DFT results

| formula | symmetry | case | expt. | method | remark | refractive index | birefringence |
|---|---|---|---|---|---|---|---|
| beta-PbF2 | - | on the r2SCAN+rVV10 structure | refractive index 1.767 (CaF2 type, at 589 nm) | r2SCAN | of the electrons alone, at long wavelengths | 1.79 | 0.000 |
| GdAlO3 perovskite | Pnma | on the r2SCAN structure | - | HSE06 | on the structure from r²SCAN, of the electrons alone, at long wavelengths | 1.98 | 0.0278 |
| tausonite (SrTiO3) | - | - | refractive index 2.409 (single crystal, at 589 nm); SrTiO3 (phase not stated): size of the birefringence 0.0024 (single crystal, fully 18O-substituted, approximate low-temperature maximum, under 1.40 kV/cm along [110], rotating analyzer) | B3LYP | of the electrons alone, at long wavelengths | 2.27 | 0.000 |
| orthorhombic I | - | on the r2SCAN+rVV10 structure | refractive index 3.34 (at 1800 nm) | r²SCAN+rVV10 with independent particles and HSE06's gap | at long wavelengths | 3.14 | 2.17 |
| chalcocyanite (CuSO4) | - | on the r2SCAN+D3 structure | refractive index 1.733 (chalcocyanite, at 589 nm) | HSE06 | on the structure from r²SCAN+D3, of the electrons alone, at long wavelengths | 1.74 | 0.0207 |
| BaY2ZnO5 | Pnma | - | - | PBE+D3 | of the electrons alone, at long wavelengths | 2.13 | 0.0249 |
| Na2W2O7 | Cmce | - | - | HSE06+D3 | D3 may have made this false; of the electrons alone, at long wavelengths | 1.73 | 0.164 |
| BaGa2Si2O8 | C2/c | - | - | r²SCAN+D3 | of the electrons alone, at long wavelengths | 1.65 | 0.0173 |
| Li2B4O7 | I4_1cd | - | refractive index 1.6088 (single crystal, at 632.82 nm, in the basal plane, 298 K), size of the birefringence 0.055 (at 1014 nm) | revPBE | of the electrons alone, at long wavelengths | 1.57 | 0.0551 |
| InI | Cmcm | on the r2SCAN+rVV10 structure | - | r²SCAN+rVV10 with independent particles and r²SCAN+rVV10's gap | at long wavelengths | 3.06 | 0.261 |
| Ba9SrTi10O30 | P4 | - | - | HSEsol | of the electrons alone, at long wavelengths | 2.26 | 0.0817 |
| BiNbO4 | Pnna | - | - | LDA | of the electrons alone, at long wavelengths | 2.52 | 0.121 |